[GGA-PBEsol] CsKScBiSe4 (space group P2/m): lowest optical-branch frequency at the BZ center (negative for an imaginary mode) = 43.00 cm^-1, mean high-frequency relative permittivity = 7.918, mean long-wavelength refractive index = 2.814